tetragonal dimolybdenum boride (001)/tetragonal tin monoxide (001) stack
functional: r2SCAN+rVV10
shortest distance across: 2.69 Å
interface dipole: 1.26 eV

cubic magnesium germanide (111)/hexagonal molybdenum diselenide (0001) stack
functional: r2SCAN+rVV10
work of separation: 0.505 J/m²
shortest distance across: 2.76 Å
interface dipole: -1.19 eV

tetragonal dimolybdenum nitride (100)/face-centered cubic gold(100) stack, coincidence cell 4
functional: r2SCAN+rVV10
work of separation: 3.11 J/m²
shortest distance across: 2.51 Å
contact potential: -1.21 eV

interface of In0.4375Ga0.5625As0.5625P0.4375 with Al0.5Ga0.5As on a (001) GaAs0.5625P0.4375 substrate
functional: HSE06 + spin-orbit coupling
electron barrier from the first layer into the second: 0.281 eV
hole barrier from the first layer into the second: 0.192 eV
theoretical first layer's gap: 1.33 eV
theoretical second layer's gap: 1.80 eV